DFT results

HISS gives a (100) slab of ScRhCuSi2 in I-4m2, no. 119 (slab thickness = 3.8 Å) a work function of 4.44 eV.
DFT-HSE06 gives a (001) slab of V6Mo2Mn in C2/m, no. 12 (slab thickness = 6.3 Å) a work function of 3.54 eV.